At the AM05 level, Sr2TeSe2 (I4/mmm, tetragonal) shows an effective mass of electrons of 0.30 m_0.
At the LAK level, SbSnPS6 (R3, rhombohedral) shows an effective mass of electrons of 0.40 m_0.
At the PBEsol+D3 level, defect chalcopyrite CdAl2Te4 (I-4) shows an effective mass of electrons of 0.17 m_0.
According to HISS, KAgMnCl6 (P312, trigonal) has an effective mass of electrons of 4.43 m_0.
According to rSCAN, LiAlTe2 (I-42d) (on the lattice of LiGaTe2) has an effective mass of electrons of 0.38 m_0.
According to r2SCAN+D3(BJ), AsNO (I212121) (on the lattice of PNO) has an effective mass of electrons of 0.42 m_0.
At the rev-vdW-DF2 level, AsSe (P21/c) (at 2 GPa) shows an effective mass of electrons of 0.45 m_0.
At the r²SCAN level, Ca3PbSe4 (P4/mmm, tetragonal) shows an effective mass of electrons of 0.18 m_0.
At the rSCAN level, CoRh3P4S4 (R3) shows an effective mass of electrons of 0.64 m_0.
According to r²SCAN, PbMg5S4Se2 (P3m1, trigonal) has an effective mass of electrons of 1.15 m_0.
According to DFT-LDA, K4CuBr5 (R3m) (remark: doubtful: it relaxed to a cell whose proportions differ from the given one's by over 8%) has an effective mass of electrons of 0.41 m_0.
At the rVV10 level, C7H5NS5 (P-1, triclinic) (-1.5% uniaxial strain along [100]) shows an effective mass of electrons of 1.31 m_0.
According to r²SCAN, InAl4P2As3 (Imm2, orthorhombic) (on the lattice of InGa4P2As3) has an effective mass of electrons of 0.34 m_0.
At the HSE12s+SOC level, fergusonite LuNbO4 (C2/c) (+2% uniaxial strain along [010], other dimensions held) (remark: doubtful) shows an effective mass of electrons of 1.37 m_0.
According to PBEsol+D3(BJ), BeZn4Se5 (I-4) has an effective mass of electrons of 0.13 m_0.
According to GLLB-SC, C6H5BrN2 (P-1, triclinic) (at 4 GPa) (remark: doubtful) has an effective mass of electrons of 2.07 m_0.
At the DFT-LDA level, selenium monosulfide (P1, triclinic) (+1% biaxial strain in the (001) plane) shows an effective mass of electrons of 0.78 m_0.
At the GGA-PBEsol level, ZnN6 (C2, monoclinic) (-3% biaxial strain in the (001) plane, other dimensions held) (remark: doubtful) shows an effective mass of electrons of 0.96 m_0.
At the r2SCAN+D3(BJ) level, BiN9 (R-3) shows an effective mass of electrons of 1.21 m_0.
At the GGA-PBEsol level, TlSr2BiO5 (Immm, orthorhombic) shows an effective mass of electrons of 1.45 m_0.
According to HSE, ZrTi2Pt3Si3 (P3m1, trigonal) (-2% biaxial strain in the (0001) plane) (remark: doubtful: the result may have an error that comes from the set-up or the analysis) has an effective mass of electrons of 0.72 m_0.
According to DFT-LDA, naphthalene (C10H8) (at 1 GPa) has an effective mass of electrons of 3.14 m_0.
At the SCAN level, AuAgS4 (P2/c, monoclinic) shows an effective mass of electrons of 0.33 m_0.
At the DFT-LDA level, CuAlF4 (P-43m, cubic) shows an effective mass of electrons of 0.51 m_0.
According to r²SCAN, ZrSi2O6 (C222, orthorhombic) (at 5 GPa) has an effective mass of electrons of 0.58 m_0.
According to r²SCAN, titanium dioxide-B (+0.5% uniaxial strain along [100]) has an effective mass of electrons of 2.13 m_0. Experimentally, unstrained TiO2 (anatase, I41/amd) has an electron mass of 1 m_e (approximate).
At the rev-vdW-DF2 level, bismuth selenoiodide (P2_1/m, monoclinic) (-1% biaxial strain in the (100) plane) shows an effective mass of electrons of 0.21 m_0.
At the GGA-PBEsol level, lithium zinc silicate (C2/m, monoclinic) shows an effective mass of electrons of 0.46 m_0.
According to r²SCAN, Ba2SiO4 (P21/m) (-2.4% biaxial strain in the (100) plane) (remark: doubtful) has an effective mass of electrons of 1.13 m_0.
At the TASK level, InS (Pnnm) (+1.5% uniaxial strain along [001]) shows an effective mass of electrons of 0.57 m_0. Experiment gives unstrained InS (orthorhombic, Pnnm) an electron mass of 0.4 m_e.
According to PBEsol+D3(BJ), Li2Ga2S3Te (C2, monoclinic) has an effective mass of electrons of 0.34 m_0.
According to rMGGAC, Cs3KAg2P2 (Pm, monoclinic) has an effective mass of electrons of 0.49 m_0.